When Fe₂Co₉Pd [P3m1] is calculated with PBEsol, the E_f is 0.07 eV/atom. When GaCoF₆ [R3̄] (+0.75% uniaxial deformation along [0001]) is calculated with PBEsol, the magnetic moment is 0.50 μB/atom. We ran r2SCAN on Ag₇Cu [P4/mmm] and found that its average volume per atom is 16.6 Å^3/atom. When Ge₃Si₃N₈ [R3] is calculated with PBEsol, the frequency of the lowest Γ-point optical mode (negative values denote imaginary frequencies) is 171.0 1/cm, the mean high-frequency relative permittivity is 5.187, the mean long-wavelength refractive index is 2.277 and the signed birefringence (n_ε − n_ω) is 0.011.